Computed values

[N12] ordered Rb₀.₈K₀.₂I [I4/mmm], (001)-oriented surface, 18.1 Å film: theoretical band gap = 3.8 eV
[optB86b-vdW] hafnium selenide (Hf₃Se₂) [I4/mmm], sheet, 3 layers: theoretical band gap = 0.0 eV